Computed values

Within HSE06 on r²SCAN+rVV10 geometries, AlGaSe₃ quintuple layer of α-In₂Se₃ type (Se-Ga-Se-Al-Se from the top) (relaxed from a polar starting structure with the fourfold-coordinated metal at the bottom and the sixfold-coordinated one on top) (remark: not checked against measurements; another form is lower than the polar one) is found to have an out-of-plane dipole moment per unit area P_2D (positive upward) of -12.70 pC/m and a ΔV (vacuum above minus vacuum below) of -1.435 V.
Within HSE06 on r²SCAN+rVV10 geometries, a CuInP2S6-type monolayer of CuBiP2Se6 (relaxed from a polar start, dipole pointing up) (remark: not checked against measurements; another form is lower than the polar one) is found to have an out-of-plane dipole moment per unit area P_2D (positive upward) of 2.55 pC/m and a ΔV (vacuum above minus vacuum below) of 0.288 V.